Computed values

Cu4SO4Se (P4/nbm, no. 125)
functional: r2SCAN+rVV10
formation energy: -0.65 eV/atom

Ti5HfC6 (C2/m, no. 12), (10-1) facet
functional: r2SCAN meta-GGA
work function: 4.49 eV